Computed values

## bare β-Si₃N₄ (0001) surface, C atom (in C2H5; bonded to 2 H and C, and to Si of the surface; one of 2 alike) of reacted GaEt3 (split into C2H5Ga (on N) and 2 × C2H5 (on Si)), adsorption density 0.67 nm⁻²
HSE06 ΔSCF on r²SCAN+rVV10 geometries results
remark: not checked against measurements; the surface is metastable, as it has a lower form; other products may be lower
core-level C 1s binding-energy shift (relative to C bonded to 2 H, C and Ga in gaseous GaEt3): -0.37 eV

## bare diamond(100) with an (2×1) reconstruction of symmetric dimers, C atom (bonded to H, N and C) of intact adsorbed pyridine, adsorption density 0.99 nm⁻²
HSE06 ΔSCF on r²SCAN+rVV10 geometries results
remark: not checked against measurements
core-level C 1s binding-energy shift (relative to C bonded to H, N and C in gaseous pyridine): -0.27 eV

## SiO₂/4H-SiC (polar faces, model 4), C atom (bonded to 1 C at 1.65 Å and 3 Si at 1.89 to 2.00 Å; 2.1 Å from the defect's centre; 1.3 Å into the 4H-SiC from the interface at the Si face (0001) of 4H-SiC) at a regular C-C bond with added 2 F (charge -2; 0.2 Å into the amorphous SiO2 from the interface at the Si face (0001) of 4H-SiC) in a stack
r²SCAN ΔSCF on HSE06 geometries results
remark: atoms' shifts narrowly missed their lab check; one small model of the interface; the passivant doesn't stay bonded at the defect
core-level C 1s binding-energy shift (relative to the same atom without the defect): -1.16 eV

## HfO₂(001) (monoclinic, fluorinated, bridging F: 7.6 nm⁻²), C atom (bonded to H, 2 C and Ru; one of 7 alike) of intact adsorbed Ru(EtCp)2, adsorption density 0.95 nm⁻²
r²SCAN ΔSCF on r²SCAN+rVV10 geometries results
remark: not checked against measurements; one of several forms of this termination; the surface is metastable, as it has a lower form
core-level C 1s binding-energy shift (relative to C bonded to H, 2 C and Ru in gaseous Ru(EtCp)2, a mean over 7 such atoms): 0.12 eV
initial-state part of the C 1s shift (relative to C bonded to H, 2 C and Ru in gaseous Ru(EtCp)2, a mean over 7 such atoms): 0.88 eV
final-state (screening) part of the C 1s shift (relative to C bonded to H, 2 C and Ru in gaseous Ru(EtCp)2, a mean over 7 such atoms): -0.76 eV

## dimerized Si(100) (2×1) with a monolayer of Cl, one on each dimer atom, C atom (bonded to H, C and N; one of 2 alike) of intact adsorbed imidazole, adsorption density 0.85 nm⁻²
r²SCAN ΔSCF on r²SCAN+rVV10 geometries results
remark: not checked against measurements; a bond of the surface opens; less sure, as electrons probably drifted into a level that the hole pulls down
core-level C 1s binding-energy shift (relative to C bonded to H, C and N in gaseous imidazole, a mean over 2 such atoms): 0.74 eV
final-state (screening) part of the C 1s shift (relative to C bonded to H, C and N in gaseous imidazole, a mean over 2 such atoms): -1.86 eV

## Si₀.₅Ge₀.₅(100) passivated with OH on the Si end and H on the Ge end of every dimer, switching sides from one dimer to the next in the row, C atom (in C4H10Al; bonded to 3 H and C; one of 2 alike) of reacted AlEt3 (split into C4H11AlO (with OH from the slab, with no bond to the surface) and C2H5 (on Si)), adsorption density 0.82 nm⁻²
PBEsol ΔSCF on r²SCAN+rVV10 geometries results
remark: not checked against measurements; one random arrangement of the alloy; other products may be lower
core-level C 1s binding-energy shift (relative to C bonded to 3 H and C in gaseous AlEt3): -1.00 eV

## α-cristobalite SiO₂(101) slab with single (Q3) silanols at a coverage of 4.9 nm⁻², C atom (bonded to 3 H and C; one of 4 alike) of intact adsorbed Hf(OEt)4, adsorption density 0.61 nm⁻²
r²SCAN ΔSCF on r²SCAN+rVV10 geometries results
remark: not checked against measurements; at best metastable, as a reacted form is lower
core-level C 1s binding-energy shift (relative to C bonded to 3 H and C in gaseous Hf(OEt)4): -0.26 eV
initial-state part of the C 1s shift (relative to C bonded to 3 H and C in gaseous Hf(OEt)4): 0.29 eV

## bare Cu(100), C atom (in C5H5; bonded to H and 2 C, and to Cu of the surface; one of 4 alike) of reacted MgCp2 (split into C5H5Mg (on Cu) and C5H5 (on Cu)), coverage 0.99 per nm²
r²SCAN ΔSCF on r²SCAN+rVV10 geometries results
remark: not checked against measurements; other products may be lower
core-level C 1s binding-energy shift (relative to C bonded to H, 2 C and Mg in gaseous MgCp2, after adding the adsorbate-free surface's work function): -1.23 eV
initial-state part of the C 1s shift (relative to C bonded to H, 2 C and Mg in gaseous MgCp2, after adding the adsorbate-free surface's work function): 1.39 eV
final-state (screening) part of the C 1s shift (relative to C bonded to H, 2 C and Mg in gaseous MgCp2, after adding the adsorbate-free surface's work function): -2.62 eV

## bare α-Al2O3(0001), C atom (bonded to 3 H and B; C-B 1.61 Å) of intact adsorbed BMe3, coverage 0.73 per nm²
HSE06 ΔSCF on r²SCAN+rVV10 geometries results
remark: not checked against measurements
core-level C 1s binding-energy shift (relative to C bonded to 3 H and B in gaseous BMe3): -0.69 eV

## dimerized Ge(100) (2×1) with a monolayer of H, one on each dimer atom, C atom (in C6H18N3Ti; bonded to 3 H and N; one of 6 alike) of the adsorbed product of the step Ge-H* + Ti(NMe2)4 → Ge-Ti(NMe2)3* + HNMe2, adsorption density 0.78 nm⁻²
HSE06 ΔSCF on r²SCAN+rVV10 geometries results
remark: not checked against measurements; the product may have lower forms
core-level C 1s binding-energy shift (relative to C bonded to 3 H and N in gaseous Ti(NMe2)4, a mean over 8 such atoms): 0.02 eV

## clean AlN(101̄0), C atom (in C5H2F5O2; bonded to 3 F and C) of reacted hexafluoroacetylacetone (enol) (split into C5H2F5O2 (on Al and N) and F (on Al)), adsorption density 1.08 nm⁻²
r²SCAN ΔSCF on r²SCAN+rVV10 geometries results
remark: not checked against measurements; other products may be lower; less sure, as electrons probably drifted into a level that the hole pulls down
core-level C 1s binding-energy shift (relative to C bonded to 3 F and C in gaseous Hhfac, 1.34, 1.34, 1.34 and 1.52 Å from its heavy neighbours): -1.83 eV
final-state (screening) part of the C 1s shift (relative to C bonded to 3 F and C in gaseous Hhfac, 1.34, 1.34, 1.34 and 1.52 Å from its heavy neighbours): -1.81 eV

## hydroxyl-terminated bixbyite In₂O₃(111) with 3.4 bridging OH groups per square nanometer, C atom (in C2H6InO; bonded to 3 H and In) of the adsorbed product of the step O-InMe2* + H2O2 → O-InMe(OMe)* + H2O (earlier: InMe3 binds at O-H and loses Me as CH4), adsorption density 0.56 nm⁻²
r²SCAN ΔSCF on r²SCAN+rVV10 geometries results
remark: not checked against measurements; the product may have lower forms
core-level C 1s binding-energy shift (relative to C bonded to 3 H and In in gaseous InMe3): -0.62 eV
initial-state part of the C 1s shift (relative to C bonded to 3 H and In in gaseous InMe3): 0.31 eV
final-state (screening) part of the C 1s shift (relative to C bonded to 3 H and In in gaseous InMe3): -0.93 eV

## hydroxylated monoclinic ZrO2(001), with 7.5 bridging OH per nm², C atom (in C6H18HfN3; bonded to 3 H and N; one of 6 alike) of the adsorbed product of the step O-H* + Hf(NMe2)4 → O-Hf(NMe2)3* + HNMe2, coverage 0.93 per nm²
PBEsol ΔSCF on r²SCAN+rVV10 geometries results
remark: not checked against measurements; the product may have lower forms
core-level C 1s binding-energy shift (relative to C bonded to 3 H and N in gaseous Hf(NMe2)4, a mean over 8 such atoms): -0.60 eV

## hydroxylated anatase TiO₂(001) slab with 4.7 terminally bound OH per nm² of surface, C atom (in C6H16N2Ti; bonded to 3 H and N; 2.2 Å above the adsorbate-free surface's top heavy atom) of the adsorbed product of the step O-H* + O-Ti(NEtMe)3* → (O)2Ti(NEtMe)2* + HNEtMe (earlier: Ti(NEtMe)4 binds at O-H and loses NEtMe as HNEtMe), adsorption density 0.78 nm⁻²
r²SCAN ΔSCF on r²SCAN+rVV10 geometries results
remark: not checked against measurements; the real surface's full reconstruction is left out; the product may have lower forms
core-level C 1s binding-energy shift (relative to C bonded to 3 H and N in gaseous Ti(NEtMe)4, a mean over 4 such atoms): -0.19 eV
initial-state part of the C 1s shift (relative to C bonded to 3 H and N in gaseous Ti(NEtMe)4, a mean over 4 such atoms): 0.76 eV
final-state (screening) part of the C 1s shift (relative to C bonded to 3 H and N in gaseous Ti(NEtMe)4, a mean over 4 such atoms): -0.95 eV

## adsorbate-free W(110), C atom (in C5H4; bonded to H and 2 C, and to W of the surface; one of 2 alike) of the adsorbed product of the step C5H5* → C5H4* + H* (earlier: Cp is adsorbed alone), adsorption density 0.88 nm⁻²
PBEsol ΔSCF on r²SCAN+rVV10 geometries results
remark: not checked against measurements; the product may have lower forms
core-level C 1s binding-energy shift (relative to C bonded to H and 2 C in gaseous CpH, C-C 1.35 to 1.46 Å, after adding the adsorbate-free surface's work function): -0.68 eV

## adsorbate-free Ti(0001), C atom (in C5H14NSi; bonded to 3 H and Si; one of 3 alike) of reacted SiMe3(NMe2) (split into C5H14NSi (on Ti) and H (on Ti)), adsorption density 0.84 nm⁻²
RPBE ΔSCF on r²SCAN+rVV10 geometries results
remark: not checked against measurements; other products may be lower; the hole is probably overscreened in this small cell; a charge-transfer final state, so the main line may lie higher
core-level C 1s binding-energy shift (relative to C bonded to 3 H and Si in gaseous SiMe3(NMe2), after adding the adsorbate-free surface's work function): -0.11 eV

## adsorbate-free Co(0001), C atom (in C6H14N; bonded to H, N and 2 C; one of 2 alike) of the adsorbed product of the step SiH3(NiPr2) → SiH3* + NiPr2*, adsorption density 1.19 nm⁻²
r²SCAN ΔSCF on r²SCAN+rVV10 geometries results
remark: not checked against measurements; the product may have lower forms
core-level C 1s binding-energy shift (relative to C bonded to H, N and 2 C in gaseous SiH3(NiPr2), after adding the adsorbate-free surface's work function): -1.15 eV
initial-state part of the C 1s shift (relative to C bonded to H, N and 2 C in gaseous SiH3(NiPr2), after adding the adsorbate-free surface's work function): 1.38 eV
final-state (screening) part of the C 1s shift (relative to C bonded to H, N and 2 C in gaseous SiH3(NiPr2), after adding the adsorbate-free surface's work function): -2.53 eV

## clean TiN(100), C atom (bonded to 3 H and N; one of 8 alike) of intact adsorbed Hf(NMe2)4, adsorption density 0.86 nm⁻²
PBEsol ΔSCF on r²SCAN+rVV10 geometries results
remark: not checked against measurements; the hole is probably overscreened in this small cell
core-level C 1s binding-energy shift (relative to C bonded to 3 H and N in gaseous Hf(NMe2)4, a mean over 8 such atoms, after adding the adsorbate-free surface's work function): -1.54 eV

## bare β-Ga₂O₃ (010) surface, C atom (bonded to 2 C and O) of intact adsorbed hexafluoroacetylacetone (enol), adsorption density 0.73 nm⁻²
HSE06 ΔSCF on r²SCAN+rVV10 geometries results
remark: not checked against measurements; the surface is metastable, as it has a lower form; at best metastable, as a reacted form is lower; a bond of the surface opens
core-level C 1s binding-energy shift (relative to C bonded to O and 2 C in gaseous Hhfac, 1.31, 1.36 and 1.52 Å from its heavy neighbours): -1.37 eV

## 0.25 ML O(fcc)/Ir(111)-(2×2), C atom (bonded to 3 H and C; one of 2 alike) of intact adsorbed iPrOH, adsorption density 0.98 nm⁻²
r²SCAN ΔSCF on r²SCAN+rVV10 geometries results
remark: not checked against measurements; the hole is probably overscreened in this small cell
core-level C 1s binding-energy shift (relative to C bonded to 3 H and C in gaseous iPrOH, a mean over 2 such atoms, after adding the adsorbate-free surface's work function): -0.15 eV
final-state (screening) part of the C 1s shift (relative to C bonded to 3 H and C in gaseous iPrOH, a mean over 2 such atoms, after adding the adsorbate-free surface's work function): -1.43 eV

## adsorbate-free Mo(110), C atom (bonded to H and 2 C, and to Mo of the surface; C-C 1.49 Å, C-surface Mo 2.09 Å; one of 2 alike) of intact adsorbed Mo(C6H6)2, adsorption density 0.89 nm⁻²
PBEsol ΔSCF on r²SCAN+rVV10 geometries results
remark: not checked against measurements; partly dissociated, with a bond stretched by over 18%
core-level C 1s binding-energy shift (relative to C bonded to H, 2 C and Mo in gaseous Mo(C6H6)2, after adding the adsorbate-free surface's work function): -1.38 eV

## amorphous Ta2O5 with 4.7 OH per nm², C atom (in C12H29N3Ta; bonded to N and 3 C) of the adsorbed product of the step O-H* + Ta(NtBu)(NEt2)3 → O-Ta(NtBu)(NEt2)2* + HNEt2, coverage 0.79 per nm²
HSE06 ΔSCF on r²SCAN+rVV10 geometries results
remark: not checked against measurements; one small patch, and a learned potential made the glass; the surface is metastable, as it has a lower form; the product may have lower forms
core-level C 1s binding-energy shift (relative to C bonded to N and 3 C in gaseous Ta(NtBu)(NEt2)3): -0.95 eV

## adsorbate-free Pd(111), C atom (bonded to H, 2 C and Ru; C-C 1.43 to 1.44 Å, C-Ru 2.17 Å; one of 3 alike) of intact adsorbed Ru(EtCp)2, adsorption density 0.95 nm⁻²
PBEsol ΔSCF on r²SCAN+rVV10 geometries results
remark: not checked against measurements; partly dissociated, with a bond stretched by over 18%
core-level C 1s binding-energy shift (relative to C bonded to H, 2 C and Ru in gaseous Ru(EtCp)2, a mean over 3 such atoms, after adding the adsorbate-free surface's work function): 0.00 eV

## adsorbate-free Ru(0001), C atom (bonded to 3 H and C; one of 9 alike) of intact adsorbed Ta(NtBu)(NEt2)3, adsorption density 0.63 nm⁻²
RPBE ΔSCF on r²SCAN+rVV10 geometries results
remark: not checked against measurements; a charge-transfer final state, so the main line may lie higher
core-level C 1s binding-energy shift (relative to C bonded to 3 H and C in gaseous Ta(NtBu)(NEt2)3, a mean over 9 such atoms, after adding the adsorbate-free surface's work function): 0.14 eV